Crystal & Symmetry & Functional & Remark & Formation enthalpy [eV per atom] & lab value \\
\hline
VGa & Cmmm & vdW-DF-cx & - & -0.19 & - \\
InGa$_4$P$_5$ & R3m, no. 160 & r2SCAN+SOC & - & -0.47 & - \\
Li2ZrO3 & Cmmm & optB86b-vdW & - & -2.95 & Li2ZrO3 (C2/c): formation enthalpy = -1762.3 kJ/mol (298 K) \\
C15 TaCo$_2$ & Fd-3m, no. 227 & PBEsol & - & -0.26 & - \\
In$_6$N$_5$As & P31m, no. 157 & SevenNet-0+D3(BJ) (machine-learned potential) & - & 0.05 & - \\
In$_3$AlP$_3$Sb & R3m, no. 160 & PBEsol & - & -0.16 & - \\
MgHgS$_2$ & R-3m, no. 166 & MACE-MPA-0 (machine-learned potential) & - & -0.72 & - \\
Ti$_2$Zr$_2$BiSb & Cmcm, no. 63 & optB86b-vdW & doubtful: it includes the strain energy of another functional's geometry & -0.34 & - \\
Ti$_2$GaN & R3m, no. 160 & WC & doubtful: it includes the strain energy of another functional's geometry & -1.32 & - \\
Ruddlesden-Popper Sr$_3$Fe$_2$O$_6$ & I4/mmm, no. 139 & r2SCAN+rVV10 & not the ground state & -2.53 & formation enthalpy = -684.6 kcal/mol (298 K) \\
In$_4$GaAsP$_4$ & R3m, no. 160 & PBEsol & - & -0.22 & - \\
Mg3CdO4 & Cmmm & PBEsol+D3 & doubtful: it includes the strain energy of another functional's geometry & -2.44 & - \\
Pt$_4$Si$_3$Ge & Pm, no. 6 & r²SCAN & - & -0.63 & - \\
InGaV$_2$O$_8$ & C2/m, no. 12 & AM05 & doubtful: it includes the strain energy of another functional's geometry & -2.19 & - \\
CaCdOSe & P6$_3$mc, no. 186 & HSE06 & doubtful: it includes the strain energy of another functional's geometry & -1.73 & - \\
BaCaPd & P21/m & r²SCAN & - & -0.49 & - \\
HSbS$_2$ & C2/m, no. 12 & vdW-DF3-opt1 & - & -0.29 & - \\
FeWF$_6$ & Fm-3m, no. 225 & r²SCAN & - & -2.50 & - \\
TaPt & P4/mmm, no. 123 & MS2 & doubtful: it includes the strain energy of another functional's geometry & -0.66 & - \\
Sn$_2$Bi$_2$TeS$_4$ & Cm, no. 8 & SevenNet-l3i5 (machine-learned potential) & - & -0.33 & - \\
Cu$_2$ZnI$_4$ & P-42m, no. 111 & PBEsol & - & -0.49 & - \\
Ca2AlTaO6 & Fm-3m & MACE-MPA-0 (machine-learned potential) & - & -3.18 & - \\
CdRh$_2$Sn & Fm-3m, no. 225 & r²SCAN & - & -0.38 & - \\
Co3NiCu2In2 & Fmmm & PBEsol & - & 0.15 & - \\
KAgTe & P6$_3$/mmc, no. 194 & WC & - & -0.61 & - \\
RuCuIr$_2$ & Fm-3m, no. 225 & PBEsol & - & 0.44 & - \\
Rb$_2$MoCl$_4$Br$_2$ & I4/mmm, no. 139 & MACE-MPA-0 (machine-learned potential) & - & -1.47 & - \\
RbH$_2$SI & Pmma, no. 51 & PBEsol & - & -0.76 & - \\
Ag$_2$NaLiZn$_2$Se$_4$ & C222, no. 21 & PBEsol & - & -0.42 & - \\
PdAuAgCu & P4mm & MS-PBEl & - & -0.09 & - \\
Rb2BaThS4 & P2/m & rev-vdW-DF2 & doubtful: it includes the strain energy of another functional's geometry & -1.93 & - \\
K3Ag3As2 & R-3m & r²SCAN & - & -0.45 & - \\